Simulation summary

Crystal, System, Theory, Remark, Result
Cp ligand loss from Al(N(CH3)2)2(Cp)* to give Al(N(CH3)2)2* and adsorbed Cp on the Al/Co-terminated (110) surface of CoAl, -, rev-vdW-DF2, this method missed its lab check; the program warned about an electronic state, "E_TS − E_IS, with the adsorbed reactant as initial state 0.48 eV"
nitrogen incorporated in place of oxygen in an amorphous Ga-Zn-O network (Ga-to-Zn ratio of 5 to 1), at an O site with original bond lengths of 1.81 and 1.84 Å (Ga–O) and 2.08 Å (Zn–O), DD-PBE0, "a learned potential made the glass; not checked against measurements, and a related check on crystals missed; one site in one model", E_CBM - E(+1/-1) 2.20 eV; E(+1/-1) - E_VBM 2.48 eV
interstitial O at the metastable form of the Σ5 (310)[001] symmetric tilt grain boundary in θ-CuAl2, "most stable interstitial site, solute coverage of 1 atom per 0.91 nm²", r²SCAN, not checked against measurements; a lower structure may exist, E_seg relative to a bulk CuAl2 interstitial site (negative = bound) -0.35 eV
gas-phase dissociative ionization e⁻ + YCp → Y⁺ + Cp + 2 e⁻, -, CCSD(T)//ωB97X-D3(BJ), not checked against measurements; a ground state's spin is unsure, "E_th (thermochemical, 0 K) 10.37 eV"